## amorphous In-Ga oxide (In:Ga = 3:1), In atom (bonded to 6 O; 3.27 Å from the defect) at an O vacancy holding two H (charge +2; as one H on metal and a hydroxyl; the missing O was bonded to 2 In and 2 Ga; nearest metals Ga at 1.8 Å, In at 2.4 Å, Ga at 2.4 Å, In at 2.4 Å and Ga at 3.4 Å)
LAK on r²SCAN geometries results
remark: such values missed their lab check, which had only other elements; a learned potential made the glass
quadrupole coupling C_Q of ¹¹⁵In: 258 MHz

## α-Ga2O3 (R-3c) with Ce on 6.25% of the Ga sites (2.6×10²¹ cm⁻³), periodic array of neutral dopants, at the undoped r2SCAN lattice, no spin-orbit coupling
TASK on r²SCAN geometries results
remark: not checked against measurements; dopant states pin the Fermi level, so the carrier count is an estimate
magnetic moment per dopant: 0.93 μB
magnetic moment on Ce: 0.87 μB
magnetic moment on Ce's neighbors: -0.04 μB

## monoclinic HfO2 [P21/c], Ca on Hf's site next to a vacancy of O, charge +1, spin 1/2, on the O site with 3 Hf at a mean 2.08 Å, about C1 symmetry, nucleus: Hf with 7 O at 2.04 to 2.23 Å, 2.23 Å from the atom with the most spin
DD-PBE0 on HSE06 geometries results
remark: this charge is never the stable one
net spin on the atom (in its Voronoi cell): -0.013 electrons

## ligand redistribution NbHCl4(g) + AlH3(g) → NbH2Cl3(g) + AlH2Cl(g)
CCSD(T)//ωB97X-D3(BJ) results
remark: not checked against measurements
reaction enthalpy at 298 K: -35.3 kJ/mol

## Ni2Al3 [P-3m1], Sn on Ni's site
PBEsol on r²SCAN geometries results
remark: not checked against measurements
solution energy (against bulk Sn and bulk Ni): 3.02 eV

## InGaZnO4 (R3m) with I on 1.56% of the O sites (7.7×10²⁰ cm⁻³), crystal with Ga and Zn in separate layers, periodic array of neutral dopants, site beside 1 Ga and 3 Zn, at the undoped r2SCAN lattice, no spin-orbit coupling
LAK on r²SCAN geometries results
remark: the same calculation in HSE06 missed its lab check
theoretical change in the band gap on doping (between the host-like band edges): 0.027 eV

## InGaZnO4 [R3m], cation-ordered R3m structure
DFT (r2SCAN) results
Bader charge of O (on the site beside 3 Ga): -1.33 e
Bader charge of Ga (on the site beside 5 O): 1.95 e
Bader charge of O (on the site beside 1 Ga and 3 In): -1.30 e
Bader charge of In (on the site beside 6 O): 1.95 e
Bader charge of O (on the site beside 1 Zn and 3 In): -1.29 e
Bader charge of Zn (on the site beside 4 O): 1.30 e

## TiSi [Pnma], vacancy-assisted Sc migration, substituting for Ti, with an Ti vacancy partner, cell setting b < c < a, rich conditions bounded by the elemental phases or by spontaneous vacancy formation, other compounds neglected
DFT (r2SCAN) results
remark: this method missed its lab check; diffusion in real samples may be far faster
activation energy of diffusion with equilibrium vacancies (Ti-rich): 6.60 eV
activation energy of diffusion with equilibrium vacancies (Si-rich): 4.99 eV